First-principles data

1. VTiO4(010) slab (#12), VTiO4-terminated, with VTiO4 beneath, from the bulk band edges: r²SCAN+U conduction band minimum below the vacuum level 4.60 eV
2. monoclinic CoC2O4·2H2O(20-1) slab, terminated by 2 H, with O beneath, from the bulk band edges: HSE06 conduction band minimum below the vacuum level 1.97 eV
3. WInO4(001) slab (#14), O-terminated, with O and InW beneath, from the bulk band edges: HSE06 conduction band minimum below the vacuum level 4.26 eV
4. Y3VO8H3(12-1) slab (#11), terminated by H (out of O3H2), with OH, O3H (out of O3H2) and VO beneath, from the bulk band edges: r²SCAN+U conduction band minimum below the vacuum level 2.05 eV
5. silver orthosilicate(111) slab (#86), O-terminated, with Ag beneath, from the bulk band edges: HSE06 conduction band minimum below the vacuum level 4.62 eV
6. ordered Ge0.5Si0.5O2(0001) slab (#152), O-terminated, with Ge beneath, from the bulk band edges: HSE06 conduction band minimum below the vacuum level 4.82 eV
7. fergusonite lutetium niobate(110) slab (#15), LuO-terminated, with O beneath, from the bulk band edges: HSE06 conduction band minimum below the vacuum level 1.37 eV
8. C18H32MnN2O8P2(010) slab (#2), H-terminated, with H, CH (out of CH2O), 2 H (out of C2H3), H, C2H (out of C2H3), CO, HO (out of CH2O), H, P and 2 H beneath, from the bulk band edges: r²SCAN+rVV10 conduction band minimum below the vacuum level 3.12 eV
9. half-Heusler TiPtGe (F-43m), (111) surface, ending in Ge over Pt, from the bulk band edges: r2SCAN conduction band minimum below the vacuum level 4.02 eV
10. CrBa3O5(100) slab (#140), Ba-terminated, with 2 O beneath, from the bulk band edges: r²SCAN+U (remark: The ionisation energy lies outside the usual range, so it may be wrong) conduction band minimum below the vacuum level -0.37 eV
11. AlAuSe2(100) slab (#84), terminated by half a plane of Au, with Se beneath, from the bulk band edges: HSE06 conduction band minimum below the vacuum level 2.92 eV
12. BeHgSe2(101) slab (#122), terminated by half a plane of Se, with Hg beneath, from the bulk band edges: r2SCAN conduction band minimum below the vacuum level 4.73 eV